initially unpassivated, dimerized germanium (100) in the buckled p(2×2) structure, after adsorbing 6.3 sulfur atoms per nm² (1.28 nm² surface cell) was studied in r²SCAN+rVV10 (remark: a rebuilt layer, which a real surface needn't reach), where its ⟨q_Bader⟩, added S, CN_Ge = 2 equals -0.73 e and its r(S-Ge), average bond length for added S atoms bonded to 2 Ge equals 2.270 Å.